Simulation summary

a-In-Ga-O (cation ratio In:Ga = 1:1), O atom (bonded to 2 In and 2 Ga; to 1 In and 2 Ga without the defect; 3.43 Å from the defect) at interstitial H (charge -1; as a hydroxyl; nearest metals Ga at 2.3 Å, Ga at 2.6 Å, In at 2.6 Å, In at 2.9 Å and Ga at 3.1 Å) by LAK on r2SCAN geometries (remark: such values missed their lab check; a learned potential made the glass; metals trap two of the electrons, and in HSE06 such forms are almost never as stable as charge +1; includes a lasting rearrangement of the glass; the sign means little, as η is near 1) -> quadrupole coupling C_Q of ¹⁷O -4.01 MHz
a-In–Ga–Zn–O with cation ratio In:Ga:Zn = 3:2:1, O atom (bonded to 3 In and 1 Ga; 2.91 Å from the defect) at an O vacancy (charge 0; the missing O was bonded to 3 In and 1 Ga; nearest metals Ga at 1.6 Å, In at 2.0 Å, In at 2.6 Å, In at 2.6 Å and In at 3.6 Å) by HSE06 on r2SCAN geometries (remark: such values missed their lab check; a learned potential made the glass) -> quadrupole coupling C_Q of ¹⁷O 1.58 MHz
a-In–Ga–Zn–O with cation ratio In:Ga:Zn = 1:4:1, O atom (bonded to 1 In, 2 Ga and 1 Zn; 3.22 Å from the defect) at interstitial H (charge +1; as a hydroxyl; nearest metals Ga at 2.4 Å, In at 2.7 Å, Ga at 3.0 Å, Zn at 3.1 Å and Ga at 3.4 Å) by r2SCAN meta-GGA (remark: such values missed their lab check; a learned potential made the glass) -> quadrupole coupling C_Q of ¹⁷O -1.64 MHz, field-gradient asymmetry η 0.33
a-In–Ga–Zn–O with cation ratio In:Ga:Zn = 2:3:1, O atom (bonded to 3 In and 1 Ga; to 2 In and 1 Ga without the defect; 2.97 Å from the defect) at an O vacancy holding two H (charge 0; as two H on metals; the missing O was bonded to 2 In and 1 Ga; nearest metals Ga at 1.8 Å, In at 2.1 Å, In at 2.5 Å, Ga at 3.0 Å and Zn at 3.0 Å) by HSE06 on r2SCAN geometries (remark: such values missed their lab check; a learned potential made the glass) -> quadrupole coupling C_Q of ¹⁷O -2.22 MHz